Calculated properties

Crystal & Symmetry & Theory & Result \\
\hline
LiNiInF$_{6}$ & P4$_{2}$nm & r2SCAN+U & electric field gradient V$_{zz}$ at Li -0.038 ×10²¹ V/m²; electric field gradient asymmetry η at the lithium nucleus 0.43; abs(C$_{Q}$) for Li 0.037 MHz; highest zero-field quadrupole resonance frequency of the Li nuclei 0.019 MHz; electric field gradient V$_{zz}$ at Ni -0.80 ×10²¹ V/m²; electric field gradient asymmetry η at the nickel nucleus 0.27 \\
ZrAl2Ge & I4/mmm & r²SCAN & electric field gradient V$_{zz}$ at Zr -4.53 ×10²¹ V/m²; electric field gradient asymmetry η at the zirconium nucleus 0.00; abs(C$_{Q}$) for Zr 19.3 MHz; highest zero-field quadrupole resonance frequency of the Zr nuclei 5.79 MHz; electric field gradient V$_{zz}$ at Al 0.41 ×10²¹ V/m²; electric field gradient asymmetry η at the aluminum nucleus 0.00 \\